formula; space group; method; G [GPa]; Young's modulus (Y) [GPa]
Ca2PbO4 (calcium plumbate); Pbam, orthorhombic; DFT (r2SCAN); 59; 152
CuAl2S4; Fd-3m; DFT (r2SCAN); 35; 94
GaRuO4; Cmmm, orthorhombic; DFT (r2SCAN); 89; 232
Os3Rh; P-6m2, hexagonal; DFT (r2SCAN); 216; 545
BaNdInO4; P21/c, monoclinic; r2SCAN+rVV10; 50; 130
La3Nb2N6; I4/mmm, tetragonal; DFT (r2SCAN); 83; 213
Y2CuS; Cmcm; DFT (r2SCAN); 39; 101
RbCu2VS4; Ama2, orthorhombic; DFT (r2SCAN); 13; 33